Calculated properties

We ran PET-OMAD-S (machine-learned potential) on Cs2Na2Mg4SbAs3 in I4mm (-3.6% (001) biaxial strain) and found that its E(ε) − E(0) is 14.52 meV/atom and its direction-averaged in-plane stress σ_ip (positive for tension) is -2.273 GPa. We ran r²SCAN on stannite Cu2CdSiTe4 in I-42m (+0.5% biaxial strain in the (001) plane) and found that its E(ε) − E(0) is 0.286 meV/atom and its direction-averaged in-plane stress σ_ip (positive for tension) is 0.323 GPa.